First-principles data

Co3PdNi8 (C2/m) by DFT-PBEsol → alloy formation enthalpy from the I4/mmm parent compounds CoNi2 and PdNi2 23.97 meV per atom, Poisson's ratio ν_H in the Hill approximation 0.290, aggregate compressional wave velocity V_P 6.263 km/s, polycrystalline transverse sound velocity 3.405 km/s, Debye temperature (elastic) 511.9 K
CoNi8Pd3 (#12) by DFT-PBEsol → alloy formation enthalpy from the I4/mmm parent compounds CoNi2 and PdNi2 21.87 meV per atom, Poisson's ratio ν_H in the Hill approximation 0.312, aggregate compressional wave velocity V_P 5.836 km/s, polycrystalline transverse sound velocity 3.051 km/s, Debye temperature (elastic) 449.5 K